First-principles data

La₃Au₂ [R3̄c] by PBEsol => E_form -0.53 eV/atom
Cd₂HgZn₂Se₅ [R3m] by PBEsol => E_form -0.50 eV/atom
Sn2TiSe3Te3 [P3m1] by rev-vdW-DF2 => E_form -0.41 eV/atom
TaTi₃V₆W₂ [R3̄m], 38% unlike-species pairs, R3̄m ordering by SevenNet-l3i5 (machine-learned potential) => E_form -0.04 eV/atom
ReMoSe₄ [Cmmm] by rMS-RPBEl => E_form 0.09 eV/atom
Pb₂SnHgTe₄ [Cmmm] by vdW-DF-C09 (remark: doubtful: it includes the strain energy of another functional's geometry) => E_form -0.28 eV/atom
VMoAlGe₃ [Cm] by LDA (remark: doubtful: it includes the strain energy of another functional's geometry) => E_form -0.22 eV/atom
Fe₂Mn₃Pt₂Ni [Amm2] by PBEsol => E_form -0.01 eV/atom
SnGe [P6₃mc] by r²SCAN => E_form 0.05 eV/atom
Ca₂Co₂Cu [Immm] by rMS-RPBEl (remark: doubtful: it includes the strain energy of another functional's geometry) => E_form 0.21 eV/atom
HfRu₄Ge₃ [Pmmm] by AM05 (remark: doubtful: it includes the strain energy of another functional's geometry) => E_form -0.41 eV/atom
TaTiNi₂ [P4/mmm] by TM => E_form -0.18 eV/atom
Y₆HgIn₅ [Cmmm] by MACE-MPA-0 (machine-learned potential) => E_form -0.51 eV/atom
YScN₂ [R3̄m] by LDA (remark: doubtful: it includes the strain energy of another functional's geometry) => E_form -2.13 eV/atom
Cs₂ZrClBr₅ [I4mm] by LAK (remark: doubtful: it includes the strain energy of another functional's geometry) => E_form -2.14 eV/atom
zinc-blende mercuric selenide by HSE06 (remark: doubtful: it includes the strain energy of another functional's geometry) => E_form -0.31 eV/atom; vs experiment: formation enthalpy = -10.4 kcal/mol (298 K)